{"compound": "AgVO3", "space_group": "R3c", "method": "r²SCAN", "formation energy from the elements [eV per atom]": -1.76}
{"compound": "BiMg2O4", "space_group": "Fd-3m", "method": "r²SCAN", "formation energy from the elements [eV per atom]": -2.11}
{"compound": "DyPdCuSi2", "space_group": "I-4m2", "method": "r²SCAN", "formation energy from the elements [eV per atom]": -0.82}
{"compound": "Ra4Pb3Sn", "space_group": "Pmm2", "method": "r²SCAN", "formation energy from the elements [eV per atom]": -0.68}
{"compound": "Ta2GeSi3", "space_group": "P4mm", "method": "r²SCAN", "formation energy from the elements [eV per atom]": -0.31}
{"compound": "In3Sn3RuSi2AsO8", "space_group": "R3m", "method": "r2SCANh", "formation energy from the elements [eV per atom]": -1.56}
{"compound": "LiAlW2N4", "space_group": "Pnnm", "method": "r²SCAN", "formation energy from the elements [eV per atom]": -1.04}
{"compound": "LiCa7Y2BiS4F16", "space_group": "Cmmm", "method": "r2SCAN+rVV10", "formation energy from the elements [eV per atom]": -3.66}
{"compound": "RbPt6Cd6", "space_group": "Immm", "method": "r²SCAN", "formation energy from the elements [eV per atom]": -0.36}
{"compound": "Cs4SnO4", "space_group": "Fddd", "method": "r²SCAN", "formation energy from the elements [eV per atom]": -1.62}
{"compound": "Ga2Al3SI9", "space_group": "P1", "method": "r²SCAN", "formation energy from the elements [eV per atom]": -0.71}
{"compound": "LuZn3Hf3F21", "space_group": "C2/c", "method": "PBE0", "formation energy from the elements [eV per atom]": -3.53}
{"compound": "BaSrPdO3", "space_group": "Fddd", "method": "r2SCAN+rVV10", "formation energy from the elements [eV per atom]": -2.30}
{"compound": "SrInSn4", "space_group": "Immm", "method": "r²SCAN", "formation energy from the elements [eV per atom]": -0.27}
{"compound": "YAg3Te3", "space_group": "R3m", "method": "r2SCAN+rVV10", "formation energy from the elements [eV per atom]": -0.59}
{"compound": "Lu3InO6", "space_group": "Ia-3", "method": "r²SCAN", "formation energy from the elements [eV per atom]": -3.34}
{"compound": "TlPO3", "space_group": "Pnma", "method": "r2SCAN+rVV10", "formation energy from the elements [eV per atom]": -2.00}
{"compound": "HfNiSi", "space_group": "F-43m", "method": "r²SCAN", "formation energy from the elements [eV per atom]": -0.86}
{"compound": "alpha-SrCN2", "space_group": "Pnma", "method": "r²SCAN", "formation energy from the elements [eV per atom]": -0.98, "expt.": "SrCN2 (phase not stated): formation enthalpy -72.5 kcal/mol (298 K)"}
{"compound": "GaVO4", "space_group": "Cmcm", "method": "r2SCAN+U", "formation energy from the elements [eV per atom]": -2.26}
{"compound": "CsNaY3(O2)F9", "space_group": "P-6m2", "method": "r2SCAN+rVV10", "formation energy from the elements [eV per atom]": -3.79}
{"compound": "CdZn2TeIBr3", "space_group": "C222_1", "method": "r²SCAN", "formation energy from the elements [eV per atom]": -0.83}
{"compound": "MnNiAs", "space_group": "P4/nmm", "method": "r²SCAN", "formation energy from the elements [eV per atom]": -0.41}
{"compound": "TiSb2O5", "space_group": "C2/c", "method": "r2SCAN+rVV10", "formation energy from the elements [eV per atom]": -2.11}